Computed values

With HSE06-D3(BJ)//r2SCAN+rVV10 with a ωB97M-V cluster correction, we obtain for the etch step (*CH2)SiF3 + HCl(g) → *CH3 + SiClF3(g) (HCl breaking the last Si-C back bond) on OH-terminated SiO2(101) (α-cristobalite, single silanols, 4.9 OH nm⁻²) (1.63 nm² cell) (remark: r2SCAN+rVV10 missed its lab check on barriers) an activation energy from the adsorbed state of 2.31 eV, a barrier height relative to the separated reactants of 1.86 eV and an E_a,rev (from adsorbed products) of 2.54 eV.